{"compound": "a regular Si-Si bond near the interface of SiO2 on relaxed Si0.25Ge0.75(001)", "system": "0.7 Å into the Si0.25Ge0.75 from interface 2, total charge 0, reaction: Si-Si + NH3 → Si-NH2 + H-Si", "method": "HISS", "remark": "one path at one site in one model; an end point may not be fully relaxed; the path dips below its start; not checked against measurements", "energy difference between final and initial states, E_f − E_i [eV]": -0.26}
{"compound": "Ge dangling bond bonded to two Si atoms and one Ge atom near the interface between SiO2 and fully relaxed Si0.75Ge0.25(001)", "system": "0.9 Å into the Si0.75Ge0.25 from interface 1, total charge 0, reaction: Ge-H → bare Ge + H in a nearby bond", "method": "HISS", "remark": "one path at one site in one model; the products have a lower arrangement; the same calculation in HSE06 missed its lab check", "energy difference between final and initial states, E_f − E_i [eV]": 2.13}
{"compound": "missing O atom near the interface of an Al2O3 film on Ge(001)", "system": "2.5 Å into the amorphous Al2O3 from interface 1, the upper (001) face of Ge against Al2O3, total charge +1, reaction: H in the O vacancy → the vacancy + H on a nearby anion", "method": "r²SCAN", "remark": "one path at one site in one model; not checked against measurements", "energy difference between final and initial states, E_f − E_i [eV]": 2.23}
{"compound": "an As dangling bond (backed by one As, one Ga and one In) near the interface of Al2O3 on As-terminated In0.5Ga0.5As(001)", "system": "1.3 Å into the In0.5Ga0.5As from interface 1, the upper As-terminated (001) face of In0.5Ga0.5As against Al2O3, total charge 0, reaction: among the atoms of As-H + HCl, a step that breaks As-H and As-H and forms H-H", "method": "HISS", "remark": "one path at one site in one model; a lower spin state wasn't relaxed; not checked against measurements", "energy difference between final and initial states, E_f − E_i [eV]": 1.07}
{"compound": "unsaturated bond on a Ga atom bonded to three N atoms, close to the interface of SiO2 on the polar faces of Al0.25Ga0.75N", "system": "0.6 Å into the Al0.25Ga0.75N from interface 1, the metal face, (0001), of Al0.25Ga0.75N against SiO2, total charge 0, reaction: Ga-H → bare Ga + H on a nearby anion", "method": "RPBE", "remark": "one path at one site in one model; the end is hardly a minimum; the products have a lower arrangement; not checked against measurements", "energy difference between final and initial states, E_f − E_i [eV]": 1.90}
{"compound": "host O atom near the interface of HfO2 on Si(001)", "system": "0.3 Å into the amorphous HfO2 from interface 1, the upper (001) face of Si against HfO2, total charge +1, reaction: H in a bond of the channel → H on the interface's O", "method": "HISS", "remark": "one path at one site in one model; not checked against measurements", "energy difference between final and initial states, E_f − E_i [eV]": 0.67}
{"compound": "a regular Si-O bond near the interface of HfO2/SiO2 on Si(110)", "system": "1.0 Å into the amorphous SiO2 from interface 1, the upper (110) face of Si against SiO2, total charge 0, reaction: among the atoms of Si-O + H2O, a step that breaks O-H and forms O-H, O-Hf and Si-O", "method": "r²SCAN", "remark": "one path at one site in one model; may include a change elsewhere in the stack; not checked against measurements", "energy difference between final and initial states, E_f − E_i [eV]": 0.34}
{"compound": "•Ge≡Ge3 defect near the HfO2/Ge(001) interface", "system": "0.7 Å into the Ge from interface 2, the lower (001) face of Ge against HfO2, total charge 0, reaction: among the atoms of Ge• + HCl, a step that breaks Ge-Ge, Hf-O and O-H and forms Ge-H and Hf-Cl", "method": "r2SCAN+rVV10", "remark": "one path at one site in one model; the start was held apart, and is no minimum; the end is hardly a minimum; the products have a lower arrangement; not checked against measurements", "energy difference between final and initial states, E_f − E_i [eV]": 1.91}
{"compound": "missing O atom near the interface of a SiO2 film on Ge(001)", "system": "0.5 Å into the amorphous SiO2 from interface 1, total charge 0, reaction: Si-Ge + H2O → Si-OH + H-Ge", "method": "HSE", "remark": "one path at one site in one model; may include a change elsewhere in the stack; not checked against measurements", "energy difference between final and initial states, E_f − E_i [eV]": -0.28}